hexagonal TaWS2Se2 (P-6m2) by rVV10 -> formation enthalpy -0.8 eV per atom
monoclinic PbGeSn2S3Se (Pm) by PET-OMAD-S (machine-learned potential) (remark: without LO-TO splitting) -> maximum zone-center phonon frequency (no LO-TO splitting) 223 cm^-1